Computed values

Within DFT (r2SCAN), GaAsO3 [R3m, #160] (remark: without LO-TO splitting) is found to have a top optical phonon of 773 cm-1.